First-principles data

monoclinic Al₂Ga₃N₃As₂ (C2), (001) in-plane biaxial strain of -1.5% by HSE12 → calculated min. direct gap 2.527 eV
rhombohedral RuGaCl₆ (R3̄), (0001) in-plane biaxial strain of -1.5% by HSE → calculated bandgap energy 1.61 eV
trigonal CoNi₂In₃ (P3̄m1) by AM05 → cell volume per atom 14.8 Å3/atom
trigonal SrTa₂O₆ (strontium metatantalate) (P3̄1m), (101̄0) biaxial strain, ε∥ = +2.4%, ε⊥ = 0 by MS0 (remark: doubtful) → hole effective mass (harmonic mean over directions) 4.925 m0
orthorhombic TaRh₂ (Pnma) by r²SCAN → formation energy -0.61 eV atom⁻¹
tetragonal Au₇Ni (I4/mmm) by BEEF-vdW → cell volume per atom 17.7 Å3/atom
tetragonal ordered CdSe₀.₂Te₀.₈ (I4̄) by DFT-LDA (remark: doubtful: it includes the strain energy of another functional's geometry) → formation energy -0.37 eV atom⁻¹
Pb2ZrO2Se2 (I4/mmm) by HSE → ρ 8.088 g/cm3, ⟨dNN⟩ 2.556 Å, cell length a 4.195 Å, c 16.23 Å, average distance from the Pb site to its 9 nearest neighbors 3.040 Å
Ti6C3N2 (C2/m) by SevenNet-l3i5 (machine-learned potential) → B0 220 GPa
trigonal HfZr₃Sb₂P₂ (P3m1) by GGA-PBEsol → formation energy -1.19 eV atom⁻¹
Ag2AuCu5 (Amm2) by r2SCAN+D3(BJ) → formation energy 0.06 eV atom⁻¹
Na3CrH6 (C2/m), -1% biaxial strain in the (001) plane by r²SCAN → maximum spin magnetic moment on a single atom 2.978 μB, median energy of optical transitions 6.788 eV, E_strain 0.519 meV per atom, average in-plane normal stress (+ tensile, − compressive) -0.698 GPa
Zn3Bi2 (P-3m1) by MACE-MPA-0 (machine-learned potential) → VRH shear modulus G 11.85 GPa, E_VRH 32.59 GPa, C11 53.10 GPa, C12 35.32 GPa, C13 36.57 GPa, C33 72.68 GPa
BaSrHgGe (F-43m) by HSE12 → calculated bandgap energy 0.26 eV
monoclinic Cu₂CdIn₂Se₅ (Cm) by SevenNet-l3i5 (machine-learned potential) (remark: without LO-TO splitting) → highest-frequency Γ mode without LO–TO splitting 209 cm⁻¹
orthorhombic FeC₄O₄ (Ibam), uniaxial strain ε = +2% along [100] by r2SCAN0 → calculated bandgap energy 4.21 eV
Pb3Sn3S2Se4 (P-3m1) by HSE → calculated bandgap energy 0.25 eV
B2 nickel monoaluminide (Pm3̄m) by EAM (force field) → B0 162 GPa; vs measured: bulk modulus = 166 GPa
AuIn4P2 (C2/m), on the lattice of AuSn4P2 by HSE → average DOS within approximately ±0.2 eV of the Fermi level 0.315 states/eV per atom
orthorhombic C₁₂H₈O₄S₄ (C222₁), (001) in-plane biaxial strain of +1.2% by sX-LDA → calculated min. direct gap 2.108 eV
hexagonal V₂MoSe₄Te₂ (P6̄m2) by HSE → net magnetization 0.24 μ_B/atom
tetragonal HfCr₄Zn₃ (P4/mmm), same cell size and shape as HfCr₄Al₃ by GGA-PBEsol → average DOS within approximately ±0.2 eV of the Fermi level 0.925 states/eV per atom, spin polarization near EF -15.37 %, VRH shear modulus G 67.28 GPa, E_VRH 169.3 GPa, C11 180.8 GPa, C12 97.59 GPa
monoclinic ordered Ta₀.₂Nb₀.₈Ru (P2/m), at a pressure of 5 GPa by r²SCAN → average DOS within approximately ±0.2 eV of the Fermi level 0.616 states/eV per atom
orthorhombic Zn₂Cd₂S₂SeTe (Aem2) by LAK (remark: doubtful: it includes the strain energy of another functional's geometry) → energy relative to the C2 ordering 8.141 meV per atom
Pd4NiAuSn2 (Pmmm) by r²SCAN → calculated bandgap energy 0.00 eV
cubic PtTe₂ (platinum ditelluride) (Pa3̄) by GGA-PBEsol → B0 107 GPa
monoclinic Bi₂InSbTe₆ (Pm) by DFT-LDA → calculated bandgap energy 0.00 eV
orthorhombic Ga₂AlSb₂As (C222₁) by rev-vdW-DF2 → formation energy -0.22 eV atom⁻¹
cubic Lu₃TiO (Pm3̄m) by SevenNet-0 (machine-learned potential) → VRH shear modulus G 40.58 GPa, E_VRH 103.6 GPa, C11 155.5 GPa, C12 38.21 GPa, C44 31.60 GPa, maximum phonon frequency at Γ (simulation cell) 348.8 cm⁻¹
monoclinic HfSSe (Pm) by r2SCAN+rVV10 → ρ 6.743 g/cm3, ⟨dNN⟩ 2.578 Å, cell length a 6.380 Å, lattice parameter b 3.686 Å, c 12.13 Å, conventional unit cell angle β 90.55 degrees
TlLiZnS2 (I-4m2) by AM05 → electron effective mass m* 0.28 m0
ZrHf4Co (P4/mmm) by LDA (VWN) → average DOS within approximately ±0.2 eV of the Fermi level 1.085 states/eV per atom